{"formula": "trigonal Cs3P2I9", "sg": "P-3m1", "case": "(10-11) surface plane", "xc": "r2SCAN+rVV10", "specific surface energy [J/m^2]": 0.20}
{"formula": "trigonal KLa12Ag3Ge4S28", "sg": "P3", "case": "(10-10) surface plane", "xc": "r2SCAN", "specific surface energy [J/m^2]": 0.64}